ωB97M-V//ωB97X-D3(BJ) predicts that the gas-phase dissociation Co(EtCp)H⁺ (rearranged) → CoH⁺ + EtCp (remark: not checked against measurements) has a dissociation energy (T = 0 K) of 4.00 eV.
r2SCAN+rVV10 on r2SCAN geometries gives decohesion at a (0001) layer of interstitial carbon atoms in ruthenium (P6$_3$/mmc, no. 194) (3.95 C per nm² or 1 per 4 primitive cells of the plane, neutral cell, cut between atomic planes 2.13 Å apart) (remark: not checked against measurements) a change in the work of rigid separation from the pure host value, per carbon atom of -0.76 eV, a rigid-block cohesive strength estimated at the separation of maximum traction in r2SCAN of 42.8 GPa and a relative change in peak traction compared with the pure crystal, estimated at the r2SCAN peak opening of 1.8 %.
PW6B95-D3(BJ)//ωB97X-D3(BJ) gives the reactant complex of the gas-phase reaction Si(OCH3)3(CH2CH2CH3) + cyclo[NHSiH2NHSiH2] → Si(OCH3)2(CH2CH2CH3)(cyclo[NSiH2NHSiH2]) + CH3OH (singlet; second reactant: a molecular model of a silazane ring of two Si; surface modeled: silicon nitride) (remark: not checked against measurements; a structure keeps a stray imaginary mode) a H$_{rel}$ (298 K, separated reactants as zero) of -29.1 kJ mol⁻¹.
HSE06 predicts that wurtzite AlN with Mg on 12.5% of the cation sites and Hf on 12.5% of the cation sites, with the dopants confined to every second basal plane (stress-free, Al36Mg6Hf6N48 cell) has an ε$_{11}$^S (static, ⊥ c) of 8.69 and a clamped static relative permittivity along the c axis of 10.40.
ωB97M(2)//PBE0-D3(BJ) predicts that the gas-phase reaction PMe2(NCO) → PMe2 + NCO (remark: not checked against measurements) has a BDE at 298 K of 385.4 kJ mol⁻¹.
PBE0-D3(BJ)/SMD//B3LYP-D4 gives the aqueous oxidation of the Si-Si bond of SiH2(OH)-Si(GeH3)3 (a cluster model of SiGe) by peracetic acid (3 further explicit waters, etchant at 1 mol/L, multistep oxidation) (remark: this method missed its lab check; in ωB97M-V/SMD it lies below a neighboring minimum, so is no barrier from that side) a Gibbs energy change at 25 °C on going from the separated reactants to transition state 1 (Si-O formation accompanied by 2 H transfers) of 60.9 kJ mol⁻¹.
HSE06 gives a pair made of the carbon interstitial and a substitutional arsenic dopant (C$_{i}$–As$_{Si}$) in diamond cubic silicon (Fd$\bar{3}$m, no. 227) (net spin 0 μB at charge +1 and 1 μB at charge 0, in a metastable form at charge 0) (remark: such values missed their lab check) a relaxation energy in charge state +1, from the equilibrium geometry of charge state 0 of 0.15 eV, a S$_{HR}$ in charge state +1, from the geometry of charge state 0 of 6.2, a 1D effective phonon energy ħΩ, charge +1, +1/0 CCD of 23 meV, a relaxation energy in charge state 0, from the equilibrium geometry of charge state +1 of 0.06 eV, a S$_{HR}$ in charge state 0, from the geometry of charge state +1 of 3.1 and a 1D effective phonon energy ħΩ, charge 0, +1/0 CCD of 19 meV.
HISS gives a dangling bond of N3≡Ga• type near the GaN(0001)/Al$_2$SiO$_5$ interface (0.9 Å into the GaN from interface 1, the Ga face, (0001), of GaN against Al2SiO5, total charge 0, reaction: Ga• + H2 → Ga-H + H) (remark: one path at one site in one model; the released atom ends up bonded, not free; not checked against measurements) an initial-state energy relative to the isolated neutral dangling bond and gas-phase H$_2$ of 1.04 eV, an E$_{TS}$ − E(DB⁰) − E(H$_2$, gas) of 1.65 eV and a ΔE of reaction, isolated reactants to isolated products of 1.27 eV.
transition-state theory on r2SCAN+rVV10 gives the reaction SiH3CH3(g) → SiH2CH3* + H* (dissociative adsorption) at the two atoms of one dimer (bare Ge and bare Ge) on clean Ge(001)-2x1 with its in-plane lattice constant changed by −3.0% (2.41 nm² cell) (remark: this method missed its lab check on barriers) a lg(r/s⁻¹) per free surface site, gas → TS, 1 Torr, 300 °C of 0.4, a lg(r/s⁻¹) per free surface site, gas → TS, 1 Torr, 400 °C of 0.7, a lg(r/s⁻¹) per free surface site, gas → TS, 1 Torr, 500 °C of 0.9, a lg(k/s⁻¹), adsorbed state → TS, at 300 °C of 7.0, a lg(k/s⁻¹), adsorbed state → TS, at 400 °C of 7.8 and a lg(k/s⁻¹), adsorbed state → TS, at 500 °C of 8.4.
RPBE//rev-vdW-DF2 gives the reaction SiH2I* → SiHI* + H* on Ni-terminated δ-Ni2Si(100) (axes b < a < c) (remark: a pose with a barely broken bond is lower) an energy barrier for the surface reaction from the adsorbed initial state of 0.50 eV.
r2SCAN-D4//ωB97X-D3(BJ) predicts that gaseous GaH(NH2)2 (name: diamidohydridogallium) (remark: not checked against measurements) has an IE_ad of 8.62 eV.
r2SCAN+rVV10 gives a short-circuited TiN(111)/Hf$_{0.5}$Zr$_{0.5}$O$_2$(001)/TiN(111) capacitor with a polar Pca2_1 film and Ti-terminated electrodes (8 cation planes thick, ordered alloy, rock-salt TiN strained to fit the film, abrupt single-domain model, polarization counted from cubic fluorite, at the interface that the polarization points toward) (remark: not checked against measurements; the film became distorted at an interface; the film reconstructed here) an interface distance d from the film's terminal cations to the electrode's first atomic layer of 2.63 Å, a first-layer buckling of the electrode of 0.21 Å, an areal charge density σ of the nearer electrode half from Bader analysis of 5.90 e/nm², a mean O Bader charge (outermost O sites of the film) of -1.41 e and a largest outward offset of the film's O from its terminal cation layer of 1.54 Å.
scalar-relativistic r2SCAN predicts that the isolated neutral H–Hf diatomic system (lowest electronic state found) has an energy of the next electron configuration found above the lowest at 0.35 Å separation of 0.15 eV, an energy of the next electron configuration found above the lowest at 0.4 Å separation of 0.23 eV, an energy of the next electron configuration found above the lowest at 0.45 Å separation of 0.32 eV, an energy of the next electron configuration found above the lowest at 0.5 Å separation of 0.22 eV, an energy of the next electron configuration found above the lowest at 0.6 Å separation of 0.25 eV and an energy of the next electron configuration found above the lowest at 0.7 Å separation of 0.31 eV.
r2SCAN+rVV10 predicts that the HBr + bare TiN(111) (Ti-terminated) system (coverage 1.08 per nm², intact) (remark: this method missed its lab check; the slab's magnetism is unchecked; the slab's magnetism is probably much exaggerated; at best metastable, as a reacted form is lower in r2SCAN+rVV10) has an adsorption energy, negative when adsorption is favourable of -0.50 eV.
r2SCAN-D4//ωB97X-D3(BJ) predicts that the gas-phase dissociative electron attachment e⁻ + Mo(NMe2) → Mo + NMe2⁻ (remark: not checked against measurements) has a thermochemical threshold E$_{th}$(0 K) of 1.66 eV.
B2GP-PLYP-D3(BJ)//ωB97X-D3(BJ) gives gaseous Rh(dmae) (name: (2-dimethylaminoethoxo)rhodium) (remark: not checked against measurements; a ground state's spin is unsure) an IE_ad of 6.17 eV, an AEA of 0.46 eV and a vertical detachment energy of the anion of 0.59 eV.